[GGA-PBEsol] SnSi3CGe3 [Cm], +2% uniaxial strain along [100], other dimensions held: total energy per atom referenced to zero strain = 4.102 meV per atom, axial stress under uniaxial loading (tensile positive) = 3.387 GPa